Nb2VMo2ReAl2 in C2, wavelength: 633, thickness: 10
functional: r2SCAN
b* color value (+ yellow, − blue): -2
CIELAB chroma C*_ab: 2
fraction of incident solar radiation absorbed by a flat surface: 39 %
luminous transmittance in daylight (10 nm film): 16 %
width of the photon-energy interval showing hyperbolic behaviour: 0.00 eV
reflectance difference between polarizations at 633 nm: 5 points

MgTi2WN4 in P63/mmc, wavelength: 633, thickness: 10
functional: PBEsol
b* color value (+ yellow, − blue): -4
CIELAB chroma C*_ab: 9
fraction of incident solar radiation absorbed by a flat surface: 53 %
luminous transmittance in daylight (10 nm film): 53 %
width of the photon-energy interval showing hyperbolic behaviour: 0.00 eV
reflectance difference between polarizations at 633 nm: 15 points